Simulation summary

1. SnAsTe3, P substituting for As in a sheet, 1 in 7: r2SCAN (remark: doubtful: the cells may differ in a second way, such as a distortion that only some of them made, so their differences needn't come from the stated change) substitution energy 0.3 eV
2. Ir2Ba4O9 (space group P-3m1), Br_O center (5-fold site), 1 in 18: MACE-MPA-0 (machine-learned potential) substitution energy 1.1 eV
3. ZnPtCoMn (space group F-43m), Ni_Co center, 1 in 8: r2SCAN substitution energy -0.5 eV
4. ZnAg4 (space group C2/m), Au_Ag center (next to 8 Ag and 4 Zn), 1 in 28: HSE06 substitution energy -0.3 eV
5. wurtzite-stannite CZGS, B_Ge center, 1 in 4: HSE06 (remark: doubtful: it includes the strain energy of another functional's geometry) substitution energy 1.0 eV
6. lanthanum lutetium oxide (LaLuO3) (space group Pnma), Ba_La center, 1 in 8: PBEsol substitution energy 3.6 eV
7. Ta2MoGa (space group P4/mmm), Al substituting for Ga, 1 in 8: PET-MAD-S 1.6 (machine-learned potential) substitution energy 0.0 eV
8. B11 AuTi, Ga_Ti center, 1 in 16: SOGGA substitution energy 0.5 eV
9. MoWTaN3 (space group P3), Ru_Mo center, 1 in 6: r2SCAN substitution energy 0.2 eV
10. Al3In5As8 (space group Cm), Zn_Al center (site 2 of 3), 1 in 6: SevenNet-0 (machine-learned potential) substitution energy 0.4 eV
11. ZnAg2SiO4 (space group Pc), As_Zn center, 1 in 4: PET-OMat-S+D3(BJ) (machine-learned potential) substitution energy 2.3 eV
12. GaRhRuTa (space group I-4m2), Ge_Ga center, 1 in 8: optB88-vdW (remark: doubtful: it includes the strain energy of another functional's geometry) substitution energy 0.8 eV
13. Ga4La3Cl (space group I4/mcm), Al_Ga center, 1 in 16: PBEsol substitution energy 0.4 eV
14. Al2GaAsSb2 (space group P3m1), Sn_Al center (site 1 of 4), 1 in 16: SCAN+rVV10 (remark: doubtful: it includes the strain energy of another functional's geometry) substitution energy 1.2 eV
15. pyrite-type lead(IV) oxide, P_O center, 1 in 16: PBEsol substitution energy 1.6 eV
16. NiAs-type titanium(II) selenide, Mo_Ti center, 1 in 18: AM05 (remark: doubtful: it includes the strain energy of another functional's geometry) substitution energy 2.1 eV
17. Y3Fe2Ge7 (space group P2/m), Sb substituting for Ge (site 4 of 4), 1 in 14: HSE06 substitution energy 0.4 eV
18. K2Mg2AsBi (space group P4mm), Ca_Mg center, 1 in 8: MACE-MPA-0 (machine-learned potential) substitution energy -0.6 eV
19. Sr6NbO8 (space group I4/mmm), Cl substituting for O (6-fold site), 1 in 16: SevenNet-l3i5 (machine-learned potential) substitution energy 3.9 eV
20. CoFe5 (space group P4/mmm), Cu_Co center, 1 in 4: r2SCAN (remark: doubtful: it includes the strain energy of another functional's geometry) substitution energy 1.2 eV
21. Ca2AuGa (space group Fm-3m), Al substituting for Ga, 1 in 8: PET-OMat-S (machine-learned potential) substitution energy 0.5 eV
22. IrNb (space group P4/mmm), W_Ir center, 1 in 16: HSE06 (remark: doubtful: it includes the strain energy of another functional's geometry) substitution energy 2.0 eV
23. Zn5Sr (space group P6/mmm), Ga_Zn center (6-fold site), 1 in 30: r2SCAN+SOC (remark: doubtful: it includes the strain energy of another functional's geometry) substitution energy -0.1 eV
24. Ir3Ru (space group I4/mmm), Pd_Ru center, 1 in 8: r2SCAN (remark: doubtful) substitution energy 0.5 eV
25. Pb5SnS5Se (space group P3m1), Te substituting for Se, 1 in 4: rev-vdW-DF2 (remark: doubtful: it includes the strain energy of another functional's geometry) substitution energy 0.6 eV
26. VW2Si6 (space group I4/mmm), Ta substituting for V, 1 in 4: MACE-MPA-0 (machine-learned potential) substitution energy 0.2 eV
27. Sr5O4 (space group I4/m), Ca substituting for Sr (5-fold site), 1 in 20: r2SCAN substitution energy -0.2 eV
28. Ga3Mn2 (space group P4/m), Pb_Ga center (next to 8 Ga and 4 Mn), 1 in 18: PBEsol substitution energy 2.4 eV
29. AlCd2LiSe4 (space group I-4), Sn_Al center, 1 in 5: HSE06 (remark: doubtful: it includes the strain energy of another functional's geometry) substitution energy 2.4 eV
30. Mo4Ta5 (space group P-3m1), Hf_Ta center (site 3 of 3), 1 in 20: SG4 (remark: doubtful: it includes the strain energy of another functional's geometry) substitution energy 0.5 eV
31. inverse Heusler AlCoFe2, Ge_Al center, 1 in 8: PBEsol substitution energy 0.1 eV
32. Ga3Y7N2 (space group P2/m), Al_Ga center (16-fold site), 1 in 6: HSE06 substitution energy 0.3 eV